Compound; Space group; observed; Functional; Calculated E_g [eV]
NaTiO(OH)3; R-3, No. 148; -; HSE06; 7.05
CdSnSbP; Cc, No. 9; -; HSE06; 0.58
Cu8HgCd15In7BS32; P1, No. 1; -; HSE06; 1.48
CaMgW2O8; P2_1/c, No. 14; -; HSE06; 6.62
Sr4Ti3GeO12; Im-3m, No. 229; -; G0W0 with spin-orbit coupling; 4.08
Pb4HfTi3O16; P2/c; -; HSE06; 2.31
Ba2IrSbO6; Fm-3m; -; HSE06; 0.98
Pt8Cu3Ag5; R-3m, No. 166; -; r2SCAN+rVV10; 0.00
Ag2MgHfO4; C2/c, No. 15; -; HSE06; 3.26
La(CO3)F; P-62c; -; r²SCAN; 4.85
Pt4B3; C2/c; -; r²SCAN; 0.00
PbGaF7; P2_1/c, No. 14; -; HSE06; 3.55
LiTaTe2; P6_3/mmc, No. 194; -; HSE06; 0.89
Zr4GeTa2O14; C2/c, No. 15; -; HSE06; 3.52
KS4; C2, No. 5; -; HSE06; 2.39
PdHf8Ge4Te8; P3m1, No. 156; -; r²SCAN; 0.00
Cs2Lu4MgTe8; Pmma, No. 51; -; HSE06; 1.68
Ba15AgW7ReO40; Cm, No. 8; -; HSE06; 3.32
Hg5TeS4; I-4; -; HSE06; 0.26
BaAg2SiS4; I-42m, No. 121; band gap = 2.2 eV (tetragonal); DD-r2SCANH with spin-orbit coupling; 2.56
Sr8Ca7CrO16; Cm, No. 8; -; r2SCAN0; 4.19
CoHf3Te6; R-3, No. 148; -; r²SCAN; 0.00
CuGa7Ti8O28; P1, No. 1; -; HSE06; 2.20
HfZrO2S2; Pmma, No. 51; -; HSE06; 1.77
Li6PbZnGa4F24; P312, No. 149; -; HSE06; 5.54
GaAl2Ge2As3; R3m; -; r²SCAN; 1.05
RbGaPo2; C2/c, No. 15; -; HSE06; 1.75
BiSc(BO3)2; R-3, No. 148; -; G0W0 with spin-orbit coupling; 5.19
Sr4Pb4FeAl3V4O24; P-43m; -; HSE06; 2.24
LiAl5Sb4Te2; C2, No. 5; -; HSE06; 1.82
PdIn14Ge6S28; P-1, No. 2; -; r2SCANh; 1.58
Cs5Rb10Cu15SbO4(AsO4)9; Cm, No. 8; -; HSE06; 1.43